With MS2, we obtain for InAl<sub>2</sub>BSb<sub>4</sub> in #156 a density of states within about 0.2 eV of the Fermi level of 0.078 states/eV per atom.
With MACE-MPA-0 (machine-learned potential), we obtain for ZnIn2SiO6 in P-6m2 (remark: without LO-TO splitting) a top optical phonon of 983 cm⁻¹.
Calculations on Mo<sub>2</sub>Sn<sub>2</sub>S<sub>7</sub>Se in #156 with r2SCAN+rVV10 yield a density of states within about 0.4 eV of the Fermi level of 0.157 states/eV per atom.
Calculations on Ba<sub>2</sub>PdO<sub>3</sub> in #71 with TPSS (remark: doubtful: the gap is so narrow that the bands may be crossed or inverted) yield a theoretical smallest direct gap of 0.578 eV.